First-principles data

The (001) surface of Ti3Cu2O (P4132) (6.6 Å film) was studied in vdW-DF-cx, where its DOS near EF (about ±0.2 eV) equals 1.030 states/eV per atom.
A film, in (001) orientation, of Fe-Ir-Ni compound Fe2Ir5Ni2 (thickness: approx. 11 Å, indexing: ordered cell, substitution: Cu for outermost Fe) was studied in HSE06, where its DOS near EF (about ±0.2 eV) equals 0.545 states/eV per atom, its spin polarization near EF equals 10.10 % and its largest single-site spin moment (m_max) equals 3.454 μB.
Within PBEsol, copper-site manganese (Mn_Cu) (site 1 of 2) in Cu3V2O8 (copper vanadium oxide) (P2_1/c, monoclinic) (substituted fraction x = 1/6) (remark: not the ground state) is found to have a DOS near EF (about ±0.4 eV) of 0.259 states/eV per atom, a spin polarization near EF of -53.62 %, a total magnetization of the cell of 7.999 μB and a largest single-site spin moment (m_max) of 3.223 μB.
KAgHfS3 (Cmcm) was studied in PET-OMat-S (machine-learned potential), where its GH equals 14.73 GPa, its aggregate Young's modulus Y (VRH) equals 38.36 GPa, its highest Gamma-point phonon wavenumber of the calculated cell equals 312.2 cm^-1, its Poisson's ratio from the Hill-averaged bulk and shear moduli equals 0.302, its longitudinal sound velocity vl (polycrystalline) equals 3.223 km s⁻¹ and its shear sound speed (polycrystalline) equals 1.716 km s⁻¹.
Within optB88-vdW, Sc substituting for Y (16-fold site) in Y3Ru3Ga8 (C2/m) (1 in 6) is found to have a DOS near EF (about ±0.4 eV) of 0.530 states/eV per atom.
A film, in (100) orientation, of La-Pd-Sn compound La2Pd2Sn (thickness: approx. 12 Å, indexing: ordered cell, substitution: Lu for outermost La) was studied in r2SCAN, where its work function Φ equals 3.38 eV.
Within LDA, the (110) surface plane of Ag-Cu compound Ag4Cu3 (C2/m, monoclinic) (10.9 Å thin film) (remark: doubtful: it includes the strain energy of another functional's geometry) is found to have an E_surf of 1.53 J m⁻².
Within LDA, a neutral oxygen-site vacancy (V_O) in PbO (lead oxide) (I4/m, tetragonal) (24-atom supercell) is found to have a calculated largest gap near EF of 0.700 eV and a calculated HOMO-LUMO gap of 0.488 eV. Experiment gives undoped PbO (phase not stated) a band gap of 2.76 eV.
Within LDA, a film, in (001) orientation, of MnSi2 (manganese silicide) (around 15 angstroms thick, outermost silicon swapped out for germanium) is found to have a DOS near EF (about ±0.2 eV) of 0.619 states/eV per atom, a spin polarization near EF of 35.35 % and a largest single-site spin moment (m_max) of 0.698 μB.
Fe substituting for V in VPt9Pd2 (P4/mmm) (1 in 4) was studied in PBEsol, where its substitutional energy equals 1.20 eV.
A two-dimensional crystal of WMoS4 (tungsten molybdenum sulfide) (Pc, monoclinic) (N = 2 layers) was studied in HSE06+D3, where its ionization potential (IP) equals 5.88 eV.
Within LDA, a neutral tungsten-on-tellurium antisite (W_Te) (site 2 of 2) in W3NbSe6Te2 (P3m1, trigonal) (36-atom supercell) is found to have a DOS near EF (about ±0.4 eV) of 0.323 states/eV per atom.
Within PET-OMat-S (machine-learned potential), a neutral germanium-on-tungsten antisite (Ge_W) (next to 3 Ge and 7 Si) in Mo2W3GeSi9 (Fmm2, orthorhombic) (45-atom simulation cell, with respect to the elemental phases) is found to have an energy of formation of 4.36 eV.
Within MACE-MPA-0 (machine-learned potential), Cr4FeIr4 (Imm2) is found to have a GH of 131.2 GPa, an aggregate Young's modulus Y (VRH) of 323.6 GPa, a highest Gamma-point phonon wavenumber of the calculated cell of 206.5 cm^-1, a Poisson's ratio from the Hill-averaged bulk and shear moduli of 0.234, a longitudinal sound velocity vl (polycrystalline) of 5.100 km s⁻¹ and a shear sound speed (polycrystalline) of 3.006 km s⁻¹.
Sulfur-site arsenic (As_S) (site 3 of 6) in MgCd2Zn3S6 (magnesium cadmium zinc sulfide) (P3m1, trigonal) (substituted fraction x = 1/24) was studied in r2SCAN+D4 (remark: doubtful: the moment doesn't fit the electron count, so bands are partly filled on this k-mesh), where its total magnetization of the cell equals 0.778 μB and its largest single-site spin moment (m_max) equals 0.251 μB.
Within r2SCAN+rVV10, the (100) surface plane of Ni-Bi compound NiBi (Cmcm, orthorhombic) (3.7 Å thin film) is found to have an E_surf of 0.69 J m⁻².